First-principles data

r2SCAN-D4//ωB97X-D3(BJ) run on gaseous Cu(OAc)2⁺, singlet, cation of: bis(acetato)copper finished: electronic energy of the triplet relative to the singlet = 1.33 eV
PBE0-D3(BJ)//ωB97X-D3(BJ) run on gaseous Ir(iPr-amd), name: (N,N'-diisopropylacetamidinato)iridium finished: electronic energy of the triplet relative to the singlet = 0.28 eV
ωB97M-V//ωB97X-D3(BJ) run on gaseous Ru(PF3)4, name: tetrakis(trifluorophosphine)ruthenium finished: electronic energy of the triplet relative to the singlet = 0.44 eV
r2SCAN-D4//ωB97X-D3(BJ) run on gaseous HfHF2⁻, singlet, anion of: difluorohydridohafnium finished: electronic energy of the triplet relative to the singlet = 0.35 eV
B2GP-PLYP-D3(BJ)//ωB97X-D3(BJ) run on gaseous Y(iPr-fmd)2⁻, singlet, anion of: bis(N,N'-diisopropylformamidinato)yttrium (remark: a ground state's spin is unsure; more diffuse functions might bind the anion more; the ion is at best metastable) finished: electronic energy of the triplet relative to the singlet = 0.27 eV
r2SCAN-D4//ωB97X-D3(BJ) run on gaseous Hf(NEtMe)⁺, singlet, cation of: (ethylmethylamido)hafnium finished: electronic energy of the triplet relative to the singlet = 0.19 eV
B2GP-PLYP-D3(BJ)//ωB97X-D3(BJ) run on gaseous W(NtBu)2, name: bis(tert-butylimido)tungsten finished: electronic energy of the triplet relative to the singlet = 0.41 eV
ωB97M-V//ωB97X-D3(BJ) run on gaseous HfI⁺, singlet, cation of: hafnium monoiodide (remark: spin-contaminated) finished: electronic energy of the triplet relative to the singlet = 0.31 eV
B2GP-PLYP-D3(BJ)//ωB97X-D3(BJ) run on gaseous ReO2Br, name: bromodioxorhenium finished: electronic energy of the triplet relative to the singlet = 0.42 eV
r2SCAN-D4//ωB97X-D3(BJ) run on gaseous Rh(Me-amd)2⁺, singlet, cation of: bis(N,N'-dimethylacetamidinato)rhodium (remark: a ground state's spin is unsure) finished: electronic energy of the triplet relative to the singlet = 0.16 eV
ωB97M-V//ωB97X-D3(BJ) run on gaseous Zr(MeCp)2Me⁻, singlet, anion of: methylbis(methylcyclopentadienyl)zirconium (remark: a ground state's spin is unsure) finished: electronic energy of the triplet relative to the singlet = 0.13 eV
B2GP-PLYP-D3(BJ)//ωB97X-D3(BJ) run on gaseous ZrOF⁻, singlet, anion of: fluorooxozirconium finished: electronic energy of the triplet relative to the singlet = 0.55 eV
ωB97M-V//ωB97X-D3(BJ) run on gaseous YH2⁻, singlet, anion of: yttrium dihydride finished: electronic energy of the triplet relative to the singlet = 0.56 eV
r2SCAN-D4//ωB97X-D3(BJ) run on gaseous MoH(CO)4⁺, singlet, cation of: tetracarbonylhydridomolybdenum finished: electronic energy of the triplet relative to the singlet = 0.56 eV
B2GP-PLYP-D3(BJ)//ωB97X-D3(BJ) run on gaseous AlMe2(AsH3)⁻, singlet, anion of: (arsine)dimethylaluminium finished: electronic energy of the triplet relative to the singlet = 0.38 eV
ωB97M-V//ωB97X-D3(BJ) run on gaseous Pd(acac)⁺, singlet, cation of: (acetylacetonato)palladium finished: electronic energy of the triplet relative to the singlet = 0.20 eV